DFT results

* non-crystalline In-Ga oxide of metal composition In:Ga = 2:1, Ga atom (bonded to 5 O at 1.83 to 2.09 Å), defect-free, quenched sample 1: r2SCAN with semicore states (remark: such values missed their lab check; a learned potential made the glass) C_Q (e²qQ/h) of ⁷¹Ga -27.3 MHz
* trigonal LiNbO₃, Li-site Hf (Hf_Li), in the growth that favours it most, with chemical potentials relative to the elements of -4.3 eV for Hf and -2.02 eV for Li: r2SCAN with HSE06 band edges (remark: not checked against measurements) formation energy E_f of the defect with charge +3 for a Fermi level at the top of the valence band -10.93 eV, E_form (EF at midgap) -3.39 eV
* non-crystalline InGaZnO₄, O atom (bonded to 1 Ga and 2 Zn; to 2 Ga and 2 Zn without the defect; 3.96 Å from the defect) at interstitial H (charge -1; as H on metal; nearest metals Zn at 1.7 Å, Zn at 1.8 Å, In at 2.2 Å, Zn at 2.5 Å and In at 3.2 Å): LAK on r2SCAN geometries (remark: such values missed their lab check; a learned potential made the glass; usually not the lowest form at this charge) oxygen-17 quadrupolar coupling C_Q -3.32 MHz
* the gas-phase abstraction Ir(EtCp)(chd) + OH → Ir(cyclo[CH2CHCHCHCHCH])(EtCp) + H2O, chd: 1,3-cyclohexadiene: ωB97X-D3(BJ) ΔS of reaction at 1 bar and 298 K 22.7 J/(mol K), change in zero-point energy on reaction -4.8 kJ mol⁻¹